First-principles data

When the ligand transfer F* + SiHCl(CH3)2 → H* + SiFCl(CH3)2, which hands H to a top Al atom (originally bonded to 2 O and 2 F) on amorphous Al2O3 with 7.2 F per nm² (1.11 nm² cell) is calculated with r2SCAN+rVV10 (remark: one patch of a glass that a learned potential made; the surface is metastable, as it has a lower form), the bond length of the newly formed H–Al bond in the product state is 1.56 Å.